Calculated properties

| Crystal | Symmetry | Case | Method | A_iso(¹³C) [MHz] | Anisotropic ¹³C HFC A_aniso (A∥ = A_iso + 2A_aniso) [MHz] | Atomic spin population (Voronoi partitioning) [electrons] |
|---|---|---|---|---|---|---|
| 4H-SiC | P63mc | interstitial Ir, 4H polytype, charge 0, spin 1/2, about C1 symmetry, nucleus: C with 4 Si at 1.88 to 1.90 Å, 3.01 Å from the atom with the most spin | DD-PBE0 on HSE06 geometries | 22.2 | 2.64 | 0.028 |